First-principles data

Pb2TiSnO6 (No. 123) | GAM (remark: doubtful) | hole conductivity effective mass (directional harmonic mean): 1.683 m₀
CuMgP2O7 (C2/c) | BEEF-vdW (remark: doubtful: the gap is so narrow that the bands may be inverted) | hole conductivity effective mass (directional harmonic mean): 1.920 m₀
YSc3Rh4Te4 (No. 215) | SCAN | hole conductivity effective mass (directional harmonic mean): 0.167 m₀
NaPSe3 (No. 12) | PBEsol+D3(BJ) (remark: doubtful) | hole conductivity effective mass (directional harmonic mean): 0.744 m₀